Within transition-state theory on ωB97M-V//r2SCAN+rVV10, the reaction O-H* + Mo(PhEt)2 → O-Mo(PhEt)(PhEt·H)* (Mo(PhEt)2 = bis(ethylbenzene)molybdenum) on amorphous HfO2 with 6.7 OH per nm² (1.19 nm² cell, gas at 10 Pa) (remark: r2SCAN+rVV10 missed its lab check on sticking probabilities; a lower path may exist; crowded by its periodic images; one patch of a glass that a learned potential made; the product can fall back, so it assumes a further step that takes 1 s) is found to have a log10 of the net rate per site in s⁻¹ at 150 °C, ignoring competing reactions of -11.3, a log10 of the net rate per site in s⁻¹ at 250 °C, ignoring competing reactions of -7.6, a log10 of the net rate per site in s⁻¹ at 350 °C, ignoring competing reactions of -8.5 and a log10 of the net rate per site in s⁻¹ at 450 °C, ignoring competing reactions of -9.5. The reaction Ru(tmm)(CO)3 → Ru(tmm)(CO)2* + CO (Ru(tmm)(CO)3 = tricarbonyl(trimethylenemethane)ruthenium) at a full inhibitor layer of (3-aminopropyl)triethoxysilane (bound by APTES + H* → SiC7H18NO2* + C2H6O; 0.7 per nm²) on methylated amorphous SiO<sub>2</sub> with 2.8 Si-CH<sub>3</sub>/nm² and 1.4 OH/nm² (model of SiOCH) (1.45 nm² periodic slab, gas held at 10 Pa) was studied in transition-state theory on HSE06-D3(BJ)//r2SCAN+rVV10 (remark: not checked against measurements; one patch of a glass that a learned potential made; the slab may have a lower form; with estimated vibrations), where its log10 of the net rate per site in s⁻¹ at 150 °C, ignoring competing reactions equals -16.1, its log10 of the net rate per site in s⁻¹ at 250 °C, ignoring competing reactions equals -13.1 and its log10 of the net rate per site in s⁻¹ at 350 °C, ignoring competing reactions equals -11.1.